DFT results

According to r2SCAN+D3(BJ), triclinic C₈H₆I₄ (space group No. 2) (1.5 GPa) has an a of 4.235 Å, a cell parameter along the b axis of 7.527 Å, a c of 9.043 Å, a density of 3.693 g/cc, a mean nearest-neighbor separation of 1.388 Å and a shortest H nearest-neighbour distance of 1.082 Å. At the r²SCAN level, tetragonal Nb₅Mo₃ (space group No. 123) (uniaxially strained by -0.8% along [001]) shows an a of 3.239 Å, a c of 12.91 Å, a density of 9.225 g/cc, a mean nearest-neighbor separation of 2.773 Å, a shortest Nb nearest-neighbour distance of 2.764 Å and a d_max from Nb to its first coordination shell of 3.299 Å. At the r²SCAN level, tetragonal Pb₂NbTaO₆ (space group No. 123) (4 GPa) shows an a of 4.031 Å, a c of 8.075 Å, a density of 9.924 g/cc, a mean nearest-neighbor separation of 2.167 Å, a shortest O nearest-neighbour distance of 1.991 Å and a d_max from O to its first coordination shell of 2.046 Å. At the r2SCAN+D3(BJ) level, monoclinic VSn₂TaTe₇Se (space group No. 6) shows an a of 7.262 Å, a cell parameter along the b axis of 3.766 Å, a c of 12.77 Å, a density of 6.859 g/cc, a mean nearest-neighbor separation of 2.718 Å and a lattice angle β of the conventional cell of 92.09 deg.